Computed values

CoCrO4 (space group Cmcm) was studied in HSE06 (remark: without scattering by spins), where its lattice thermal conductivity κ_a at room temperature (Boltzmann transport, HSE06 hybrid functional) equals 8.10 W/(m·K), its HSE06 phonon thermal conductivity in the b direction at room temperature from Boltzmann transport theory equals 5.76 W/(m·K), its c-axis κ_l at room temperature obtained by solving the BTE at the HSE06 level equals 5.12 W/(m·K), its mean lattice contribution to the thermal conductivity at room temperature with all elements monoisotopic (Boltzmann equation, HSE06) equals 6.34 W/(m·K) and its HSE06 BTE lattice thermal conductivity κ_L in the best-conducting direction at room temperature equals 8.10 W/(m·K).